Q: What does r2SCAN give for an O atom (bonded to 3 In and 1 Zn; 3.81 Å from the defect) at interstitial H (charge +1; as a hydroxyl; nearest metals Zn at 2.4 Å, In at 2.6 Å, In at 2.8 Å, In at 2.9 Å and In at 3.0 Å) in amorphous In-Zn mixed oxide with a molar In-to-Zn ratio of 2:1 (remark: such values missed their lab check; a learned potential made the glass; the structure isn't a minimum in HSE06; the sign means little, as η is near 1)?
A: The quadrupole coupling C_Q of ¹⁷O is -1.92 MHz and the field-gradient asymmetry η is 1.

Q: What does r2SCAN give for an O atom (neighbours Ga at 1.88 Å (which has 4 O), Ga at 1.95 Å (3 O), Zn at 2.01 Å (5 O), In at 2.32 Å (5 O); 2.52 Å from the defect) at an O vacancy (charge 0; the missing O was bonded to 2 In, 1 Ga and 1 Zn; nearest metals Zn at 1.5 Å, Ga at 1.7 Å, In at 2.2 Å, In at 2.7 Å and In at 3.2 Å) in amorphous oxide with a metal composition of In:Ga:Zn = 3:2:1 (remark: such values missed their lab check; a learned potential made the glass)?
A: The quadrupole coupling C_Q of ¹⁷O is -3.67 MHz and the field-gradient asymmetry η is 0.77.

Task: estimate the HSE06 on r2SCAN geometries result for an O atom (bonded to 3 In; 2.83 Å from the defect) at an O vacancy (charge 0; the missing O was bonded to 2 In and 1 Ga; nearest metals In at 1.4 Å, Ga at 1.8 Å, In at 2.9 Å, In at 3.3 Å and Zn at 3.5 Å) in amorphous oxide with a metal composition of In:Ga:Zn = 3:1:1 (remark: such values missed their lab check; a learned potential made the glass; includes a lasting rearrangement of the glass).
Answer: quadrupole coupling C_Q of ¹⁷O 3.45 MHz

Task: estimate the HSE06 on r2SCAN geometries result for an O atom (bonded to 2 Ga and 1 Zn; 3.30 Å from the defect) at an O vacancy (charge 0; the missing O was bonded to 3 Ga and 1 Zn; nearest metals Ga at 1.6 Å, Ga at 1.8 Å, Ga at 2.1 Å, Zn at 2.7 Å and Ga at 3.5 Å) in amorphous Ga-Zn oxide (Ga:Zn = 5:1) (remark: such values missed their lab check; a learned potential made the glass).
Answer: quadrupole coupling C_Q of ¹⁷O 4.78 MHz